DFT-PBE gives Zn incorporated on the B sublattice in B1 Ga1 P2 [R3m] (+1.6% biaxial strain in the (0001) plane (cubic {111}), 14.3% Zn substitution) an a-axis lattice constant of 3.602 Å, a c-axis length of 17.91 Å, a mean dopant-site bond length (CN = 4) of 2.376 Å and a relative change in volume per atom of 1.499 %.